Calculated properties

The point defect F(O) in c-indium sesquioxide (charge state +1, free-carrier scattering neglected) was studied in HSE06 (partly with r2SCAN force constants) + T-matrix and Boltzmann transport (remark: the same calculation in r2SCAN missed its lab check on dopants that give free carriers; the defect's scattering is probably a little low; the change in the bonds probably reaches beyond the atoms calculated), where its lattice thermal conductivity at 300 K (1e17 defects/cm³) equals 12.8 W/(m K), its lattice thermal conductivity at 300 K (1e18 defects/cm³) equals 12.8 W/(m K), its lattice thermal conductivity at 300 K (1e19 defects/cm³) equals 12.7 W/(m K), its lattice thermal conductivity at 300 K (1e20 defects/cm³) equals 12.4 W/(m K) and its lattice thermal conductivity at 300 K (1e21 defects/cm³) equals 10.5 W/(m K).
Within r2SCAN+rVV10 with PBEsol's Born charges and ε∞, Ca-doped BaTiO₃ perovskite (7 Ca replacing Ba per 8 f.u.) (one quasi-random cell, stress-free, space group Pm, pseudocubic axes a ≤ b ≤ c, single domain at 0 K and fixed strain) (remark: this method missed its lab check; a very soft mode makes the permittivity uncertain along one axis; the cell is polar, so this may be a frozen ferroelectric's response) is found to have a mean static permittivity of 121, a static permittivity along a of 219, a static permittivity along b of 67.4 and a static permittivity along c of 77.5.
Randomly distributed substitutional Si on V sites in vanadium disilicide (VSi₂) (space group P6₂22) (12.2 defects per 100 lattice sites, i.e. 37% of the V sublattice, static lattice, directionally averaged) was studied in PBEsol + Kubo-Greenwood (remark: not checked against measurements; the host has few or slow carriers, so it may be off severalfold; the lattice partly rebuilt itself on relaxing; not fully relaxed), where its residual resistivity equals 174 μΩ cm and its residual resistivity per defect concentration equals 14 μΩ cm per % of sites.
the gas-phase reaction In(tfac) → In + tfac (tfac: trifluoroacetylacetonato) was studied in r2SCAN-D4//PBE0-D3(BJ) (remark: not checked against measurements; spin-orbit coupling is treated only roughly), where its bond dissociation enthalpy at 298 K equals 388.4 kJ/mol.
Within HSE06-D3(BJ)//r2SCAN+rVV10, the reaction SiH2Cl2(g) → SiHCl2* + H* (dissociative adsorption) at the two atoms of one dimer (bare Si and bare Si) on clean Si(001)-(2×1) with one subsurface Ge atom just below the reaction site (2.36 nm² surface cell) (remark: not checked against measurements) is found to have an adsorption energy before reaction (negative if bound) of -0.62 eV and a reaction energy (from the separated reactants to the product) of -2.51 eV.
polar orthorhombic (Pca21) Hf0.5Zr0.5O2 with Y on 6.25% of the cation sites and compensating vacancies on 1.56% of the O sites ((111) film at +2% biaxial strain, one quasi-random Hf15Zr15Y2O63 cell) was studied in PBEsol (remark: not checked against measurements), where its mean static permittivity (at fixed strain) equals 27.8, its static permittivity normal to the film (at fixed strain) equals 26.3, its mean optical permittivity equals 5.23, its static permittivity along the long axis a (at fixed strain) equals 22.6, its static permittivity along b (at fixed strain) equals 29.4 and its static permittivity along the polar axis c (at fixed strain) equals 31.5.
Within rev-vdW-DF2 with HSE06 band edges, the point defect Niᵢ in GeSi₃ (space group P4̄m2) (chemically ordered alloy, elemental reservoirs (Δμi = 0 for all species)) (remark: a lower state may be missing; not checked against measurements) is found to have a formation energy with Fermi level in mid gap of 0.87 eV and a most stable charge with Fermi level in mid gap of 0.00 e.
Within harmonic transition-state theory on r2SCAN+rVV10//rev-vdW-DF2, Ta(CH₃)₂Cl₂* → Ta(CH₃)Cl₂* + CH₃* on Si-terminated TaSi₂(101̄2) (remark: the same calculation in rev-vdW-DF2 missed its lab check on barriers; the surface itself rearranges; the saddle has no imaginary mode on a rigid slab; the saddle is mainly another motion than the bond's breaking) is found to have a log10 of the forward rate constant in s⁻¹ (200 °C) of 8.8, a log10 of the forward rate constant in s⁻¹ (300 °C) of 9.5, a log10 of the forward rate constant in s⁻¹ (400 °C) of 10.0 and a log10 of the backward rate constant in s⁻¹ (300 °C, per site at unit coverages) of -3.2.
Within optB88-vdW//rev-vdW-DF2, CH₂C(O)CHC(C)O/Mo(111) (remark: the same calculation in rev-vdW-DF2 missed its lab check) is found to have a formation energy (against CH4(g), H2O(g) and H2(g)) of 3.06 eV.
The band of the O-H stretch of hydrogen-bonded OH bonded to two Hf (the higher in wavenumber of 2 such; one mode per cell) at the reacting site after the step O-H* + Hf(OMe)4 → O-Hf(OMe)3* + MeOH on hydroxylated (1̄11) face of monoclinic-phase HfO₂ with singly coordinated OH at 2.3 nm⁻² and bridging OH at 2.3 nm⁻² (cell area 1.3 nm²) was studied in rev-vdW-DF2 (remark: not checked against measurements; the product may have lower forms), where its infrared intensity (per cell, field normal to the surface) equals 34 km/mol.
The reaction Si-O + H2O → Si-OH + H-O of one molecule with one Si-O bond in borophosphosilicate glass (Si₂₈B₆P₄O₇₅, B:P:Si = 3:2:14) (single reaction site picked for a low TS: breaking bond 1.62 Å, first shell of attacked Si 4 O, first shell of leaving O 2 Si, angle at leaving atom 133°) was studied in transition-state theory on r2SCAN+rVV10 (remark: not checked against measurements; the glass is a bond-switching model; may be several orders of magnitude too high; no tunnelling or back reaction), where its log10 of the rate constant in s⁻¹ (once the molecule is beside the bond, 25 °C) equals -7.1 and its log10 of the rate per bond in s⁻¹ (in equilibrium with the gas at 1 bar, 25 °C) equals -7.1.
The etch step (*N)2(*NH)SiCl + HF(g) + H2O(g) → (*N)2(*NH)SiF + HCl(g) + H2O(g) (HF replacing Cl, with H2O as the proton's relay) on β-Si₃N₄(0001) (NH₂: 6.0 nm⁻², NH: 6.0 nm⁻²) (1.50 nm² surface cell) was studied in HSE06-D3(BJ)//r2SCAN+rVV10, where its calculated gap of the thin slab with its surface states (before the step) equals 4.36 eV, its highest occupied level of the slab (before the step, relative to vacuum) equals -5.13 eV, its lowest unoccupied level of the slab (before the step, relative to vacuum) equals -0.77 eV, its calculated gap of the thin slab with its surface states (after the step, with any gaseous product gone) equals 4.37 eV, its highest occupied level of the slab (after the step, with any gaseous product gone, relative to vacuum) equals -5.13 eV and its lowest unoccupied level of the slab (after the step, with any gaseous product gone, relative to vacuum) equals -0.77 eV.
Within ωB97M-V//ωB97X-D3(BJ), electron-impact ion-pair formation from gas-phase RuOCl giving RuO⁺ and Cl⁻ (remark: not checked against measurements; a ground state's spin is unsure) is found to have a thermochemical threshold energy at 0 K of 8.41 eV.
Within scalar-relativistic PBE0, a neutral Sc atom interacting with a neutral Mn atom in vacuum (lowest-energy state found, with respect to the isolated atoms) (remark: not checked against measurements) is found to have an interaction energy (0.2 Å apart) of 9883.4 eV, an interaction energy (0.25 Å apart) of 6140.8 eV, an interaction energy (0.3 Å apart) of 3954.7 eV, an interaction energy (0.35 Å apart) of 2644.1 eV, an interaction energy (0.4 Å apart) of 1842.3 eV and an interaction energy (0.45 Å apart) of 1335.2 eV.
a neutral Na atom interacting with a neutral Pb atom in vacuum (lowest electronic state found, interaction energy divided by the bare nuclear Coulomb repulsion) was studied in scalar-relativistic r2SCAN (remark: not checked against measurements; lacks spin-orbit coupling, which matters here), where its screening function (0.9 Å apart) equals 0.0129, its screening function (1 Å apart) equals 0.00930, its screening function (1.1 Å apart) equals 0.00659, its screening function (1.2 Å apart) equals 0.00468, its screening function (1.3 Å apart) equals 0.00336 and its screening function (1.4 Å apart) equals 0.00243.
Within transition-state theory with Eckart tunneling on PBE0-D3(BJ)//ωB97X-D3(BJ), the gas-phase ligand exchange TiBr4 + SiH(CH3)3 → TiHBr3 + SiBr(CH3)3 (remark: not checked against measurements) is found to have a log10 of the rate constant in cm³ molecule⁻¹ s⁻¹ (100 °C, high-pressure limit) of -26.3, a log10 of the rate constant in cm³ molecule⁻¹ s⁻¹ (200 °C, high-pressure limit) of -23.8, a log10 of the rate constant in cm³ molecule⁻¹ s⁻¹ (300 °C, high-pressure limit) of -22.2 and a log10 of the rate constant in cm³ molecule⁻¹ s⁻¹ (400 °C, high-pressure limit) of -21.0.